Simulation summary

Compound & Symmetry & Theory & Shear modulus [GPa] & Young's modulus [GPa] & Poisson ratio & Density [g/cm³] & Hydrostatic bulk modulus [GPa] & Universal anisotropy index \\
\hline
LaSe2F & No. 2 & r2SCAN meta-GGA & 21.4 & 55.7 & 0.30 & 5.48 & 44.4 & 3.2 \\